compound; symmetry; system; theory; result
Pt5S5Se3Te2; P3m1; neutral S-on-Pt antisite (site 3 of 5), 45-atom cell; HSE06+D3(BJ); DOS within ~0.4 eV of E_F 0.197 states/eV per atom
NiCu2In; P4/mmm; neutral Ni-on-Cu antisite, 32-atom cell; HSE03; DOS within ~0.4 eV of E_F 0.359 states/eV per atom
CNb4O8Sr2Ta; Fmm2, orthorhombic; intermediate pair configuration; r2SCAN+SOC; DOS within ~0.4 eV of E_F 0.174 states/eV per atom
Co2FeNi; P3m1, trigonal; -; r2SCAN meta-GGA; "DOS within ~0.4 eV of E_F 0.781 states/eV per atom; spin polarization near the Fermi level -66.38 %; maximum atom-resolved spin moment 2.816 μB"
Ir5Ta3; Cmmm, orthorhombic; neutral Ir vacancy (site 1 of 3), periodic cell with 32 atoms; BEEF-vdW; DOS within ~0.4 eV of E_F 0.689 states/eV per atom
delafossite CoO2Pt; -; P substituting for O, 1 of 14 replaced; r2SCAN meta-GGA; DOS within ~0.4 eV of E_F 0.350 states/eV per atom
Al2CV3; P4_132, cubic; -; DFT-LDA; DOS within ~0.4 eV of E_F 0.553 states/eV per atom
PdSbSr; I4_1md, tetragonal; neutral Sr vacancy, periodic cell with 30 atoms; r2SCAN+SOC; DOS within ~0.4 eV of E_F 0.494 states/eV per atom
BY; Cmcm, orthorhombic; neutral Y vacancy, periodic cell with 36 atoms; HSE06 hybrid DFT; DOS within ~0.4 eV of E_F 0.515 states/eV per atom
In3MgSc4; Pmma, orthorhombic; Zr substituting for Sc (site 2 of 2), 1 of 16 replaced; r2SCAN+SOC; DOS within ~0.4 eV of E_F 0.737 states/eV per atom
AgBiTe2 (silver bismuth ditelluride); R-3m, rhombohedral; -; N12; DOS within ~0.4 eV of E_F 0.212 states/eV per atom
MoNbSe8Ta2; Imm2, orthorhombic; -; rVV10; DOS within ~0.4 eV of E_F 0.640 states/eV per atom
Pd12Sr; Immm, orthorhombic; -; DFT (PBEsol); DOS within ~0.4 eV of E_F 1.357 states/eV per atom
AgIn5Y3; P31m, trigonal; -; r2SCAN+SOC; DOS within ~0.4 eV of E_F 0.422 states/eV per atom
Ra2ScWO6; Fm-3m; neutral Ra vacancy, 40-atom cell; DFT (PBEsol); DOS within ~0.4 eV of E_F 0.200 states/eV per atom
B2CaPd8Y; P-31m, trigonal; neutral Y antisite on the Pd site (13-fold site), periodic cell with 36 atoms; r2SCAN meta-GGA; DOS within ~0.4 eV of E_F 0.344 states/eV per atom